r2SCAN-D4/SMD//B3LYP-D4 gives the aqueous-phase reaction of OH⁻ with Si(SiH$_3$)(OH)$_2$-SiH$_3$ (Si cluster model) that breaks the Si-Si bond (microsolvated by 6 extra waters, 1 mol/L etchant, associative route) (remark: this method missed its lab check) a ΔG(separated reactants → product complex) at 25 °C of -133.6 kJ mol⁻¹.

ωB97M-V/SMD//B3LYP-D4 predicts that the aqueous cleavage of the Si-N bond of Si(SiH3)2(NH2)-NHSiH3 (a cluster model of silicon-rich nitride) by water (3 additional explicit water molecules, pure water, associative mechanism) (remark: this method missed its lab check) has a ΔG(separated reactants → product complex) at 25 °C of -26.8 kJ mol⁻¹.

DLPNO-CCSD(T)/CBS//B3LYP-D4 plus ωB97M-V/SMD solvation gives aqueous Si-C bond breaking by two HF etchant molecules in the Si(OH)$_2$F-CH$_3$ cluster model of low-k carbon-doped oxide (associative mechanism, 3 additional explicit waters, preformed etchant complex at 1 mol/L) (remark: this method missed its lab check) a ΔG(separated reactants → product complex) at 25 °C of -93.4 kJ mol⁻¹.

ωB97M-V/SMD//B3LYP-D4 predicts that the aqueous Ga(OH)$_2$(H$_2$O)-PH$_2$ + HCl reaction (Ga–P cleavage, GaP cluster model) (pathway with the new ligand coordinating to the metal first, 3 additional explicit waters, preformed etchant complex at 1 mol/L) (remark: this method missed its lab check; includes the metal's uptake of water; the metal may hold too few waters) has a ΔG(separated reactants → product complex) at 25 °C of -46.7 kJ mol⁻¹.

LC-ωPBE-D3(BJ)/SMD//B3LYP-D4 predicts that the aqueous SiF$_3$-OSiH$_3$ + HF reaction (Si–O cleavage, SiO$_2$ cluster model) (microsolvated by 6 extra waters, 1 mol/L etchant, associative route) (remark: this method missed its lab check) has a ΔG(separated reactants → product complex) at 25 °C of 1.5 kJ mol⁻¹.

ωB97M-V/SMD//B3LYP-D4 predicts that the aqueous cleavage of the Y-O bond of YCl2(H2O)-OY(OH)2(H2O) (a cluster model of Y2O3) by HF2⁻ (3 further explicit waters, etchant at 1 mol/L, a path on which the metal first binds the new group) (remark: this method missed its lab check; includes the metal's uptake of water; the metal may hold too few waters; forms with a further bridge, which can be much lower, were left out) has a ΔG(separated reactants → product complex) at 25 °C of -144.3 kJ mol⁻¹.

DLPNO-CCSD(T)/CBS//B3LYP-D4 plus ωB97M-V/SMD solvation gives the aqueous-phase reaction of OH⁻ with Si(SiH$_3$)$_2$(OH)-SiH$_3$ (Si cluster model) that breaks the Si-Si bond (no further explicit waters, etchant at 1 mol/L, associative path) (remark: this method missed its lab check; with so few waters the separated reactants lie too high, so the etchant seems too reactive) a ΔG(separated reactants → product complex) at 25 °C of -121.7 kJ mol⁻¹.

r2SCAN-D4/SMD//B3LYP-D4 predicts that Si–N scission by HF$_2$⁻(aq) at SiF$_2$-NH in cyclo-SiF$_2$NH(SiH$_2$NH) (Si3N4 cluster model) (microsolvated by 3 extra waters, 1 mol/L etchant, associative route) (remark: this method missed its lab check) has a ΔG(separated reactants → product complex) at 25 °C of -159.4 kJ mol⁻¹.

PBE0-D3(BJ)/SMD//B3LYP-D4 gives the splitting of the Si(OH)F-Si bond by NH$_2$O⁻ at a (100)-type edge atom of a water-solvated ten-atom silicon cage with dangling bonds saturated by hydrogen (microsolvated by 3 extra waters, 1 mol/L etchant, associative route) (remark: this method missed its lab check) a ΔG(separated reactants → product complex) at 25 °C of -86.2 kJ mol⁻¹.

ωB97M-V/C-PCM//B3LYP-D4 gives the breaking of the Si–O bond of Si(OH)$_2$–O by H$_3$PO$_4$ accompanied by H$_3$O⁺ in aqueous solution, in the Si(OH)$_2$O(SiH$_2$O)$_2$ ring representing strained SiO$_2$ (associative mechanism, 3 additional explicit waters, preformed etchant complex at 1 mol/L) (remark: this method missed its lab check) a ΔG(separated reactants → product complex) at 25 °C of 22.5 kJ mol⁻¹.

PBE0-D3(BJ)/SMD//B3LYP-D4 predicts that the attack of two HF molecules in water that cleaves the In–O bond of In(OH)$_2$(H$_2$O)-OIn(OH)$_2$(H$_2$O) (a molecular model of In$_2$O$_3$) (pathway with the new ligand coordinating to the metal first, 3 additional explicit waters, preformed etchant complex at 1 mol/L) (remark: this method missed its lab check; includes the metal's uptake of water; the metal may hold too few waters; forms with a further bridge, which can be much lower, were left out) has a ΔG(separated reactants → product complex) at 25 °C of -70.4 kJ mol⁻¹.

r2SCAN-D4/SMD//B3LYP-D4 gives the breaking by water, helped by NH$_3$, of the Si-Si bond of an edge Si(OH)$_2$-Si on a ten-atom silicon cage capped with H (a (100)-face cluster model of silicon), in aqueous solution (microsolvated by 3 extra waters, 1 mol/L etchant, associative route) (remark: this method missed its lab check) a ΔG(separated reactants → product complex) at 25 °C of -77.9 kJ mol⁻¹.